DFT results

| compound | symmetry | theory | result |
|---|---|---|---|
| AcCoIrO6 | P312 | r2SCAN with spin–orbit coupling | orbital moment μ_L of Ir for spins parallel to the c axis -0.011 Bohr magnetons; orbital moment μ_L of O for spins parallel to the c axis 0.016 Bohr magnetons; orbital moment μ_L of Co with magnetisation parallel to [1 −1 0] 0.015 Bohr magnetons; orbital moment μ_L of Ir with magnetisation parallel to [1 −1 0] 0.027 Bohr magnetons; orbital moment μ_L of O with magnetisation parallel to [1 −1 0] 0.011 Bohr magnetons |
| MgTiCo2 | No. 123 | r2SCAN with spin–orbit coupling | orbital moment of Co for a-axis magnetisation 0.048 Bohr magnetons |
| TaVPd6 | No. 123 | r2SCAN with spin–orbit coupling | orbital moment μ_L of V for spins parallel to the c axis 0.023 Bohr magnetons; orbital moment of V for a-axis magnetisation 0.006 Bohr magnetons |
| Li4Fe2O5 | Cmmm | r2SCAN with spin–orbit coupling | orbital moment μ_L of Fe with magnetisation parallel to [2 −1 0] 0.017 Bohr magnetons; Fe orbital moment for magnetization along [1 0.21 0] 0.017 Bohr magnetons |
| Ti6Co2Ni | No. 69 | r2SCAN with spin–orbit coupling | orbital moment of Ni for a-axis magnetisation 0.024 Bohr magnetons |
| Hf2Fe2Al | No. 65 | r2SCAN with spin–orbit coupling | orbital moment μ_L of Hf for spins parallel to the c axis -0.028 Bohr magnetons; orbital moment μ_L of Al for spins parallel to the c axis -0.004 Bohr magnetons; orbital moment of Hf for a-axis magnetisation -0.023 Bohr magnetons; orbital moment of Al for a-axis magnetisation -0.003 Bohr magnetons |
| Fe3InSn5 | No. 191 | r2SCAN with spin–orbit coupling | orbital moment μ_L of Fe for spins parallel to the c axis 0.073 Bohr magnetons; orbital moment μ_L of In for spins parallel to the c axis -0.009 Bohr magnetons; orbital moment of Fe for a-axis magnetisation 0.085 Bohr magnetons; orbital moment of In for a-axis magnetisation -0.009 Bohr magnetons |
| Co3MnTe4 | No. 215 | r2SCAN with spin–orbit coupling | orbital moment μ_L of Mn with magnetisation parallel to [110] 0.048 Bohr magnetons; orbital moment μ_L of Te with magnetisation parallel to [110] 0.008 Bohr magnetons; orbital moment μ_L of Mn with magnetisation parallel to [1 −1 0] 0.049 Bohr magnetons; orbital moment μ_L of Te with magnetisation parallel to [1 −1 0] 0.007 Bohr magnetons |
| A15 Cr3Ir | - | r2SCAN with spin–orbit coupling | orbital moment μ_L of Cr with magnetisation parallel to [110] 0.013 Bohr magnetons |
| MnRu3Al2 | No. 65 | r2SCAN with spin–orbit coupling | orbital magnetic moment of manganese with spins along the b axis 0.020 Bohr magnetons; orbital moment of Mn for a-axis magnetisation 0.023 Bohr magnetons |
| Ta4MnCo | No. 97 | r2SCAN with spin–orbit coupling | orbital moment μ_L of Mn for spins parallel to the c axis -0.024 Bohr magnetons; orbital moment of Ta for a-axis magnetisation -0.016 Bohr magnetons |
| BaMnSi | Cmcm | r2SCAN with spin–orbit coupling | orbital magnetic moment of manganese with spins along the b axis 0.005 Bohr magnetons; orbital moment μ_L of Mn for spins parallel to the c axis 0.007 Bohr magnetons |
| MnCoAlSi | Pmmm | r2SCAN with spin–orbit coupling | orbital moment of Mn for a-axis magnetisation 0.023 Bohr magnetons; orbital moment of Co for a-axis magnetisation 0.021 Bohr magnetons; orbital moment of Al for a-axis magnetisation 0.000 Bohr magnetons; orbital moment μ_L of Mn for spins parallel to the c axis 0.019 Bohr magnetons; orbital moment μ_L of Co for spins parallel to the c axis 0.024 Bohr magnetons; orbital moment μ_L of Al for spins parallel to the c axis 0.002 Bohr magnetons |
| Cr2MnGeN | No. 140 | r2SCAN with spin–orbit coupling | orbital moment μ_L of Cr for spins parallel to the c axis -0.001 Bohr magnetons; orbital moment μ_L of Mn for spins parallel to the c axis 0.016 Bohr magnetons; orbital moment of Cr for a-axis magnetisation -0.009 Bohr magnetons; orbital moment of Mn for a-axis magnetisation 0.011 Bohr magnetons |
| Sc2Co2Sn | No. 71 | r2SCAN with spin–orbit coupling | orbital magnetic moment of scandium with spins along the b axis -0.012 Bohr magnetons; orbital magnetic moment of tin with spins along the b axis 0.002 Bohr magnetons |
| FeIr2Zn | No. 12 | r2SCAN with spin–orbit coupling | Ir orbital moment for magnetization along [1 0 0.53] 0.020 Bohr magnetons; orbital magnetic moment of iridium with spins along the b axis 0.048 Bohr magnetons |